crystal  symmetry  method  remark  energy of mixing from SnGe2Si2 and SnC2Si2 in the Cm structure [meV/atom]
SnGeCSi2  Cm  MS2  doubtful: it includes the strain energy of another functional's geometry  76.64